First-principles data

## Ir (Fm-3m, No. 225), substitutional Os on the Ir site at the 1/2⟨110⟩ 60° dislocation, b = 1/2⟨110⟩, line direction ⟨110⟩, slip plane (111), defect spacing of 8.1 Å along the line
DFT-PBEsol results
distance from Os to its nearest atom (in the bulk): 2.69 Å
Löwdin charge of Os (in the bulk): 0.19 e

## SiH3CH2CHCH2* → CH2CHCH2* + SiH3* reaction on silicon-terminated IrSi(011) (axes b < a < c)
harmonic transition-state theory on optB88-vdW//rev-vdW-DF2 results
remark: the same calculation in rev-vdW-DF2 missed its lab check on barriers; a pose with a barely broken bond is lower; it probably has a faster way to split
log10 of the forward rate constant in s⁻¹ (200 °C): -1.7
log10 of the forward rate constant in s⁻¹ (300 °C): 0.8
log10 of the forward rate constant in s⁻¹ (400 °C): 2.6